Calculated properties

At the rVV10 level, Zn2SSe (P-4m2) (+2.25% biaxial strain in the (001) plane) shows a volume per atom of 22 Å³ per atom.

According to PET-OMat-S (machine-learned potential), GeSnSSe (R3m) (+2% (0001) biaxial strain) has a volume per atom of 25 Å³ per atom.

According to PET-MAD-S 1.6 (machine-learned potential), CaHF (F-43m) has a heat of formation of -2.4 eV atom⁻¹.

According to MACE-MPA-0 (machine-learned potential), NbCr2Si6 (C222) has a volume per atom of 13 Å³ per atom.

At the HSE06@PBE level, Ga2In4P5As (Pm) (+1% (100) biaxial strain) shows a calculated VBM–CBM gap of 1.0 eV.

According to r2SCAN, La7Ni3 (P63mc) (+2% biaxial strain in the (10-10) plane) has a calculated VBM–CBM gap of 0.0 eV. Experiment gives unstrained La7Ni3 (hexagonal, P63mc) a band gap of 0 eV (a metal, no gap).

According to r2SCAN, VTaO4 (I41md) has a largest single-site spin moment (m_max) of 1.844 Bohr magnetons.

At the LDA level, VMoS4 (P-6m2) (+2% [1-100] uniaxial strain) shows a calculated VBM–CBM gap of 0.0 eV.

At the PBE+D3(BJ) level, VSnS2Se2 (P-6m2) shows a heat of formation of -0.4 eV atom⁻¹.

According to mBJ, BaNCSCl (P21/m) (+1.5% uniaxial strain along [010]) has a calculated VBM–CBM gap of 5.0 eV.

At the PBE level, Ba3Al2HfO8 (Cm) shows a CBM effective mass of 0.53 m_e.

According to mBJ, TaCrO4 (I41md) (magnetic ordering: ferromagnetic) has a magnetization M of 0.5 μ_B/atom.